| formula | symmetry | case | functional | remark | result |
|---|---|---|---|---|---|
| zincblende SiC | - | Zn_C, q = +4, Zn relaxed into a vacancy–Zn_i-like complex, phonon–electron scattering omitted, n_def = 1 × 10^20 cm^-3 | HSE06 (partly with r2SCAN force constants) + T-matrix and Boltzmann transport | the same calculation in r2SCAN missed its lab check on dopants that give free carriers; the defect's scattering is probably a little low; from a small supercell, whose images affect the defect strongly | mean phonon-defect scattering rate τ⁻¹ at 2 THz from the force-constant perturbation VK alone 0.55 ns⁻¹; mean phonon-defect scattering rate τ⁻¹ at 3 THz from the force-constant perturbation VK alone 3.9 ns⁻¹; mean phonon-defect scattering rate τ⁻¹ at 4 THz from the force-constant perturbation VK alone 25 ns⁻¹; mean phonon-defect scattering rate τ⁻¹ at 6 THz from the force-constant perturbation VK alone 300 ns⁻¹; mean phonon-defect scattering rate τ⁻¹ at 8 THz from the force-constant perturbation VK alone 160 ns⁻¹; mean phonon-defect scattering rate τ⁻¹ at 12 THz from the force-constant perturbation VK alone 140 ns⁻¹ |
| Si | - | Ar_i, defect conc. 1E20/cm³, charge 0 | r2SCAN + T-matrix and Boltzmann transport | this method missed its lab check | mean phonon-defect scattering rate τ⁻¹ at 1 THz from the force-constant perturbation VK alone 0.064 ns⁻¹; mean phonon-defect scattering rate τ⁻¹ at 1.5 THz from the force-constant perturbation VK alone 0.33 ns⁻¹; mean phonon-defect scattering rate τ⁻¹ at 2 THz from the force-constant perturbation VK alone 1.1 ns⁻¹; mean phonon-defect scattering rate τ⁻¹ at 3 THz from the force-constant perturbation VK alone 8.1 ns⁻¹; mean phonon-defect scattering rate τ⁻¹ at 4 THz from the force-constant perturbation VK alone 68 ns⁻¹; mean phonon-defect scattering rate τ⁻¹ at 6 THz from the force-constant perturbation VK alone 140 ns⁻¹ |
| β-Ga2O3 | C2/m | Au on Ga's site, octahedral Ga site, charge +2, no free-carrier scattering, 1e20 defects/cm³ | PBEsol (partly with r2SCAN force constants) + T-matrix and Boltzmann transport | the same calculation in r2SCAN missed its lab check on dopants that give free carriers; the defect's scattering is probably a little low | mean phonon-defect scattering rate τ⁻¹ at 1.5 THz from the force-constant perturbation VK alone 1.6 ns⁻¹; mean phonon-defect scattering rate τ⁻¹ at 2 THz from the force-constant perturbation VK alone 7.1 ns⁻¹; mean phonon-defect scattering rate τ⁻¹ at 3 THz from the force-constant perturbation VK alone 29 ns⁻¹; mean phonon-defect scattering rate τ⁻¹ at 4 THz from the force-constant perturbation VK alone 49 ns⁻¹; mean phonon-defect scattering rate τ⁻¹ at 6 THz from the force-constant perturbation VK alone 79 ns⁻¹ |
| diamond (C) | - | substitutional vanadium impurity, 1×10²⁰ cm⁻³ defects in the +1 charge state, V displaced from the lattice site on relaxation, without phonon–carrier scattering | r2SCAN + T-matrix and Boltzmann transport | this method missed its lab check on dopants that give free carriers | mean phonon-defect scattering rate τ⁻¹ at 4 THz from the force-constant perturbation VK alone 0.27 ns⁻¹; mean phonon-defect scattering rate τ⁻¹ at 6 THz from the force-constant perturbation VK alone 1.4 ns⁻¹; mean phonon-defect scattering rate τ⁻¹ at 8 THz from the force-constant perturbation VK alone 4.8 ns⁻¹; mean phonon-defect scattering rate τ⁻¹ at 12 THz from the force-constant perturbation VK alone 32 ns⁻¹; mean phonon-defect scattering rate τ⁻¹ at 16 THz from the force-constant perturbation VK alone 170 ns⁻¹; mean phonon-defect scattering rate τ⁻¹ at 24 THz from the force-constant perturbation VK alone 130 ns⁻¹ |
| α-Al2O3 | R-3c | Hf on Al's site, neutral, 1 unpaired electron, 1e20 defects/cm³ | PBEsol (partly with r2SCAN force constants) + T-matrix and Boltzmann transport | the same calculation in r2SCAN missed its lab check; leaves out scattering by the defect's spin or reorientation; the force constants are rough; sensitive to a small gap between the defect's levels | mean phonon-defect scattering rate τ⁻¹ at 2 THz from the force-constant perturbation VK alone 0.37 ns⁻¹; mean phonon-defect scattering rate τ⁻¹ at 3 THz from the force-constant perturbation VK alone 1.9 ns⁻¹; mean phonon-defect scattering rate τ⁻¹ at 4 THz from the force-constant perturbation VK alone 6.2 ns⁻¹; mean phonon-defect scattering rate τ⁻¹ at 6 THz from the force-constant perturbation VK alone 69 ns⁻¹; mean phonon-defect scattering rate τ⁻¹ at 8 THz from the force-constant perturbation VK alone 97 ns⁻¹; mean phonon-defect scattering rate τ⁻¹ at 12 THz from the force-constant perturbation VK alone 120 ns⁻¹ |
| zincblende BP | F-43m | F_P, charge state 0, optimized geometry with off-center F, 1E20 defects/cc | HSE06 (partly with r2SCAN force constants) + T-matrix and Boltzmann transport | the same calculation in r2SCAN missed its lab check; from a small supercell, whose images affect the defect strongly | mean phonon-defect scattering rate τ⁻¹ at 1.5 THz from the force-constant perturbation VK alone 0.31 ns⁻¹; mean phonon-defect scattering rate τ⁻¹ at 2 THz from the force-constant perturbation VK alone 1.3 ns⁻¹; mean phonon-defect scattering rate τ⁻¹ at 3 THz from the force-constant perturbation VK alone 120 ns⁻¹; mean phonon-defect scattering rate τ⁻¹ at 4 THz from the force-constant perturbation VK alone 43 ns⁻¹; mean phonon-defect scattering rate τ⁻¹ at 6 THz from the force-constant perturbation VK alone 140 ns⁻¹; mean phonon-defect scattering rate τ⁻¹ at 8 THz from the force-constant perturbation VK alone 130 ns⁻¹ |
| monoclinic HfO2 | P21/c | Mo on Hf's site, charge +2, no free-carrier scattering, 1e20 defects/cm³ | HSE06 (partly with r2SCAN force constants) + T-matrix and Boltzmann transport | the same calculation in r2SCAN missed its lab check on dopants that give free carriers; the defect's scattering is probably a little low; the host's anharmonic force constants fit less well than usual | mean phonon-defect scattering rate τ⁻¹ at 1.5 THz from the force-constant perturbation VK alone 1.7 ns⁻¹; mean phonon-defect scattering rate τ⁻¹ at 2 THz from the force-constant perturbation VK alone 7.4 ns⁻¹; mean phonon-defect scattering rate τ⁻¹ at 3 THz from the force-constant perturbation VK alone 44 ns⁻¹; mean phonon-defect scattering rate τ⁻¹ at 4 THz from the force-constant perturbation VK alone 51 ns⁻¹; mean phonon-defect scattering rate τ⁻¹ at 6 THz from the force-constant perturbation VK alone 71 ns⁻¹; mean phonon-defect scattering rate τ⁻¹ at 8 THz from the force-constant perturbation VK alone 90 ns⁻¹ |
| InAs | - | Ga_In, defect conc. 1E20/cm³, charge 0 | HSE06 (partly with r2SCAN force constants) + T-matrix and Boltzmann transport | the same calculation in r2SCAN missed its lab check | mean phonon-defect scattering rate τ⁻¹ at 0.5 THz from the force-constant perturbation VK alone 0.0084 ns⁻¹; mean phonon-defect scattering rate τ⁻¹ at 1 THz from the force-constant perturbation VK alone 0.25 ns⁻¹; mean phonon-defect scattering rate τ⁻¹ at 1.5 THz from the force-constant perturbation VK alone 4.9 ns⁻¹; mean phonon-defect scattering rate τ⁻¹ at 2 THz from the force-constant perturbation VK alone 16 ns⁻¹ |